Computed values

C₁₀H₁₂O₃ [P-1, #2] / r2SCAN+SOC / r2SCAN gap with the coupling: 3.73 eV